amorphous Al2O3 between TiN(001) electrodes with 5.2 more O per nm², interstitial N (1.0 Å outside the electrode's outer plane; nearest its centre are N at 0.0 Å, N at 1.3 Å and Al at 1.9 Å) in a stack / PBEsol on r2SCAN geometries (remark: atoms' shifts narrowly missed their lab check; one small model of the interface; the stack has a lower, rebuilt form; includes a wider rearrangement of the stack; atoms move off their sites) / initial-state O 1s binding energy shift due to the defect, for a single atom 2.8 Å from the defect centre 0.20 eV / initial-state N 1s binding energy shift due to the defect, for a single atom 2.8 Å from the defect centre -0.03 eV / defect-induced initial-state O 1s binding-energy shift for one atom 2.9 Å from the defect center (lower-valued of 2 site types at that distance) -0.12 eV / defect-induced chemical shift of the oxygen 1s binding energy (initial state, one atom, higher-valued of 2 environments at 2.9 Å from the defect centre) -0.05 eV / initial-state Ti 2p binding energy shift due to the defect, for a single atom 3.0 Å from the defect centre -0.45 eV / initial-state N 1s binding energy shift due to the defect, for a single atom 3.2 Å from the defect centre -0.41 eV
amorphous Al2O3 film on amorphous SiO2, O vacancy (charge 0; 0.5 Å into the amorphous SiO2 from the interface; nearest its centre are Si at 1.3 Å, Al at 1.5 Å and O at 2.5 Å) in a stack / PBEsol on HSE06 geometries (remark: atoms' shifts narrowly missed their lab check; one small model of the interface) / initial-state O 1s binding energy shift due to the defect, for a single atom 3.3 Å from the defect centre 0.14 eV / initial-state Si 2p binding energy shift due to the defect, for a single atom 3.4 Å from the defect centre 0.11 eV / initial-state O 1s binding energy shift due to the defect, for a single atom 3.4 Å from the defect centre -0.03 eV / initial-state Si 2p binding energy shift due to the defect, for a single atom 3.5 Å from the defect centre 0.11 eV / initial-state Al 2p binding energy shift due to the defect, for a single atom 3.5 Å from the defect centre -0.05 eV
amorphous SiO2 on an amorphous InGaZnO4 substrate (structural model 2), O vacancy (charge 0; 0.4 Å into the amorphous SiO2 from the interface; nearest its centre are Si at 1.3 Å, In at 1.9 Å and O at 2.1 Å) in a stack / PBEsol on HSE06 geometries (remark: atoms' shifts narrowly missed their lab check; one small model of the interface; includes a wider rearrangement of the stack) / defect-induced chemical shift of the oxygen 1s binding energy (initial state, one atom, higher-valued of 2 environments at 3.1 Å from the defect centre) -0.10 eV / initial-state Si 2p binding energy shift due to the defect, for a single atom 3.2 Å from the defect centre -0.51 eV / initial-state O 1s binding energy shift due to the defect, for a single atom 3.2 Å from the defect centre 0.10 eV / initial-state O 1s binding energy shift due to the defect, for a single atom 3.3 Å from the defect centre -0.30 eV / defect-induced initial-state O 1s binding-energy shift for one atom 3.4 Å from the defect center (lower-valued of 2 site types at that distance) -0.42 eV / defect-induced chemical shift of the oxygen 1s binding energy (initial state, one atom, higher-valued of 2 environments at 3.4 Å from the defect centre) -0.11 eV
amorphous Al2O3 between Mo(110) electrodes with 6.2 more O per nm², interstitial N (1.3 Å outside the electrode's outer plane; nearest its centre are N at 0.0 Å, Al at 1.9 Å and Mo at 2.0 Å) in a stack / PBEsol on r2SCAN geometries (remark: atoms' shifts narrowly missed their lab check; one small model of the interface; the stack has a lower, rebuilt form; includes a wider rearrangement of the stack) / defect-induced chemical shift of the oxygen 1s binding energy (initial state, one atom, higher-valued of 2 environments at 2.8 Å from the defect centre) -0.28 eV / initial-state O 1s binding energy shift due to the defect, for a single atom 3.0 Å from the defect centre -0.04 eV / defect-induced initial-state O 1s binding-energy shift for one atom 3.1 Å from the defect center (lower-valued of 2 site types at that distance) -0.60 eV / mean initial-state O 1s core-electron binding energy shift (ΔCEBE) induced by the defect on 2 atoms lying 3.1 Å from its centre, the higher in value of 2 classes at that radius -0.06 eV / initial-state Mo 3d binding energy shift due to the defect, for a single atom 3.2 Å from the defect centre -0.05 eV / initial-state O 1s binding energy shift due to the defect, for a single atom 3.4 Å from the defect centre -0.24 eV
amorphous Al2O3 film on amorphous InGaZn4O7, C on O's site with added H (charge 0; spin moment 1 μB; 1.4 Å into the amorphous InGaZn4O7 from the interface; nearest its centre are C at 1.5 Å, H at 1.5 Å and O at 1.7 Å) in a stack / PBEsol on HSE06 geometries (remark: atoms' shifts narrowly missed their lab check; one small model of the interface; includes a wider rearrangement of the stack; a lower structure may be missing) / initial-state O 1s binding energy shift due to the defect, for a single atom 3.4 Å from the defect centre -0.03 eV / initial-state O 1s binding energy shift due to the defect, for a single atom 4.0 Å from the defect centre -0.80 eV / initial-state Zn 2p binding energy shift due to the defect, for a single atom 4.1 Å from the defect centre 0.18 eV / initial-state O 1s binding energy shift due to the defect, for a single atom 4.3 Å from the defect centre 0.38 eV / initial-state O 1s binding energy shift due to the defect, for a single atom 4.4 Å from the defect centre 0.43 eV
TiN(001)/a-HfO2/TiN(001) stack, O vacancy (4.3 Å into the amorphous HfO2 from the electrode's outer plane; nearest its centre are Hf at 2.0 Å, Hf at 2.1 Å and Hf at 2.2 Å) in a stack / PBEsol on r2SCAN geometries (remark: atoms' shifts narrowly missed their lab check; one small model of the interface; the stack has a lower, rebuilt form) / average initial-state O 1s BE shift due to the defect for 2 atoms 3.6 Å from its center -0.01 eV / initial-state O 1s binding energy shift due to the defect, for a single atom 3.8 Å from the defect centre 0.01 eV
SiO2 on Si(001) under 1.5% biaxial tension, interstitial H (charge +1; 4.7 Å into the amorphous SiO2 from the interface; nearest its centre are H at 0.0 Å, O at 1.0 Å and O at 1.4 Å) in a stack / PBEsol on HSE06 geometries (remark: atoms' shifts narrowly missed their lab check; one small model of the interface) / initial-state O 1s binding energy shift due to the defect, for a single atom 3.3 Å from the defect centre 1.09 eV / average initial-state O 1s BE shift due to the defect for 3 atoms 3.4 Å from its center 0.96 eV
SiO2 on the polar faces of 4H-SiC, interstitial C (charge +2; 1.4 Å into the amorphous SiO2 from the interface at the Si face (0001) of 4H-SiC; nearest its centre are C at 0.0 Å, H at 1.1 Å and O at 1.2 Å) in a stack / PBEsol on HSE06 geometries (remark: atoms' shifts narrowly missed their lab check; one small model of the interface; a bond of the stack has broken) / defect-induced initial-state O 1s binding-energy shift for one atom 3.5 Å from the defect center (lower-valued of 2 site types at that distance) 0.88 eV / defect-induced chemical shift of the oxygen 1s binding energy (initial state, one atom, higher-valued of 2 environments at 3.5 Å from the defect centre) 1.14 eV / initial-state C 1s binding energy shift due to the defect, for a single atom 3.6 Å from the defect centre 1.03 eV
SiO2/Si3N4 interface, O vacancy (charge 0; 1.4 Å into the amorphous SiO2 from the interface; nearest its centre are N at 0.1 Å, Si at 1.6 Å and Si at 1.7 Å) in a stack / PBEsol on HSE06 geometries (remark: atoms' shifts narrowly missed their lab check; one small model of the interface; atoms move off their sites) / defect-induced initial-state O 1s binding-energy shift for one atom 2.8 Å from the defect center (lower-valued of 2 site types at that distance) -0.25 eV / defect-induced chemical shift of the oxygen 1s binding energy (initial state, one atom, higher-valued of 2 environments at 2.8 Å from the defect centre) 0.00 eV / initial-state O 1s binding energy shift due to the defect, for a single atom 2.9 Å from the defect centre 0.38 eV / initial-state N 1s binding energy shift due to the defect, for a single atom 2.9 Å from the defect centre -0.21 eV / initial-state O 1s binding energy shift due to the defect, for a single atom 3.0 Å from the defect centre 0.05 eV / initial-state O 1s binding energy shift due to the defect, for a single atom 3.1 Å from the defect centre -0.08 eV
amorphous Al2O3 film on amorphous InGaZnO4, O vacancy with added N (charge +3; spin moment 2 μB; 2.2 Å into the amorphous Al2O3 from the interface; nearest its centre are N at 0.0 Å, O at 1.2 Å and Al at 2.0 Å) in a stack / PBEsol on HSE06 geometries (remark: atoms' shifts narrowly missed their lab check; one small model of the interface; includes a wider rearrangement of the stack; atoms move off their sites) / initial-state O 1s binding energy shift due to the defect, for a single atom 1.2 Å from the defect centre 4.13 eV / initial-state Al 2p binding energy shift due to the defect, for a single atom 2.0 Å from the defect centre 1.19 eV / initial-state In 3d binding energy shift due to the defect, for a single atom 2.8 Å from the defect centre 1.15 eV / initial-state O 1s binding-energy shift caused by the defect (one atom 2.8 Å from the defect's centre, the 4th highest in value of 4 sorts there) 0.29 eV / defect-induced initial-state O 1s binding-energy shift for one atom 2.8 Å from the defect center (3rd highest value among 4 site types at that distance) 0.40 eV / defect-induced ΔEB(O 1s) (initial state, one atom 2.8 Å from the defect center, 2nd highest of 4 distinct values there) 0.59 eV
Al2O3/GaN(0001), O vacancy (charge +2; 0.8 Å into the amorphous Al2O3 from the interface at the Ga face (0001) of GaN; nearest its centre are O at 1.5 Å, Al at 1.8 Å and O at 1.9 Å) in a stack / PBEsol on HSE06 geometries (remark: atoms' shifts narrowly missed their lab check; one small model of the interface; the glass has partly ordered; includes a wider rearrangement of the stack) / initial-state O 1s binding energy shift due to the defect, for a single atom 1.5 Å from the defect centre 1.81 eV / initial-state Al 2p binding energy shift due to the defect, for a single atom 1.8 Å from the defect centre 0.63 eV / initial-state O 1s binding energy shift due to the defect, for a single atom 1.9 Å from the defect centre -0.05 eV / initial-state Ga 2p binding energy shift due to the defect, for a single atom 2.2 Å from the defect centre 1.68 eV / initial-state Al 2p binding energy shift due to the defect, for a single atom 2.3 Å from the defect centre 0.75 eV / initial-state N 1s binding energy shift due to the defect, for a single atom 2.9 Å from the defect centre 1.01 eV
(001)Si/HfO2 structure, O vacancy (charge +1; spin moment 1 μB; 0.9 Å into the amorphous HfO2 from the interface; nearest its centre are Si at 1.7 Å, Hf at 2.0 Å and O at 2.4 Å) in a stack / PBEsol on HSE06 geometries (remark: atoms' shifts narrowly missed their lab check; one small model of the interface) / defect-induced chemical shift of the oxygen 1s binding energy (initial state, one atom, higher-valued of 2 environments at 3.7 Å from the defect centre) 0.29 eV / average initial-state Si 2p BE shift due to the defect for 2 atoms 3.7 Å from its center 0.15 eV / initial-state O 1s binding energy shift due to the defect, for a single atom 3.9 Å from the defect centre 0.04 eV / initial-state Hf 4f binding energy shift due to the defect, for a single atom 3.9 Å from the defect centre 0.09 eV
monoclinic HfO2(001)/amorphous SiO2 stack, O vacancy with 2 La in place of 2 Hf beside it (charge -1; spin moment 1 μB; 0.9 Å into the monoclinic HfO2 from the interface; nearest its centre are La at 1.8 Å, La at 1.9 Å and O at 2.3 Å) in a stack / PBEsol on HSE06 geometries (remark: atoms' shifts narrowly missed their lab check; one small model of the interface; includes a wider rearrangement of the stack) / initial-state O 1s binding energy shift due to the defect, for a single atom 4.0 Å from the defect centre -0.98 eV / initial-state O 1s binding energy shift due to the defect, for a single atom 4.1 Å from the defect centre -0.08 eV / initial-state O 1s binding energy shift due to the defect, for a single atom 4.2 Å from the defect centre -0.42 eV / initial-state O 1s binding energy shift due to the defect, for a single atom 4.3 Å from the defect centre -0.31 eV / initial-state O 1s binding energy shift due to the defect, for a single atom 4.6 Å from the defect centre -0.14 eV / initial-state Si 2p binding energy shift due to the defect, for a single atom 4.7 Å from the defect centre -0.42 eV
Ti3AlC(001)/monoclinic HfO2(001)/Ti3AlC(001), Al on Hf's site (2.8 Å into the monoclinic HfO2(001) from the electrode's outer plane; nearest its centre are Al at 0.0 Å, O at 1.8 Å and O at 1.8 Å) in a stack / PBEsol on r2SCAN geometries (remark: atoms' shifts narrowly missed their lab check; one small model of the interface; the stack's own moments are left out) / defect-induced initial-state O 1s binding-energy shift for one atom 1.8 Å from the defect center (3rd highest value among 3 site types at that distance) -0.14 eV / initial-state O 1s binding-energy shift caused by the defect (mean over 2 atoms 1.8 Å from the defect's centre, the 2nd highest in value of 3 sorts there) -0.08 eV / defect-induced O 1s BE shift without final-state effects (one atom 1.8 Å from the defect center, maximum signed value of the 3 site types there) 0.00 eV / initial-state O 1s binding energy shift due to the defect, for a single atom 3.0 Å from the defect centre -0.68 eV / initial-state Hf 4f binding energy shift due to the defect, for a single atom 3.1 Å from the defect centre 0.14 eV / initial-state O 1s binding energy shift due to the defect, for a single atom 3.1 Å from the defect centre -0.46 eV
amorphous ZrO2 film on amorphous Al2O3, O vacancy (charge +2; 1.7 Å into the amorphous ZrO2 from the interface; nearest its centre are O at 1.4 Å, Al at 1.6 Å and O at 1.7 Å) in a stack / PBEsol on HSE06 geometries (remark: atoms' shifts narrowly missed their lab check; one small model of the interface; includes a wider rearrangement of the stack) / initial-state O 1s binding energy shift due to the defect, for a single atom 1.4 Å from the defect centre 0.36 eV / initial-state Al 2p binding energy shift due to the defect, for a single atom 1.6 Å from the defect centre 0.20 eV / initial-state O 1s binding energy shift due to the defect, for a single atom 1.7 Å from the defect centre 0.32 eV / initial-state Zr 3d binding energy shift due to the defect, for a single atom 2.4 Å from the defect centre 0.07 eV / initial-state O 1s binding energy shift due to the defect, for a single atom 2.6 Å from the defect centre 0.31 eV / initial-state O 1s binding energy shift due to the defect, for a single atom 2.8 Å from the defect centre 0.39 eV
(001)Si/Si4O5N2 structure, Si dangling bond (backed by two N and one O) with B in place of the Si (charge 0; 1.6 Å into the amorphous Si4O5N2 from the interface; nearest its centre are B at 0.0 Å, O at 1.4 Å and N at 1.5 Å) in a stack / PBEsol on HSE06 geometries (remark: atoms' shifts narrowly missed their lab check; one small model of the interface) / defect-induced initial-state O 1s binding-energy shift for one atom 3.6 Å from the defect center (lower-valued of 2 site types at that distance) -0.08 eV / defect-induced chemical shift of the oxygen 1s binding energy (initial state, one atom, higher-valued of 2 environments at 3.6 Å from the defect centre) 0.01 eV / initial-state O 1s binding energy shift due to the defect, for a single atom 3.8 Å from the defect centre -0.04 eV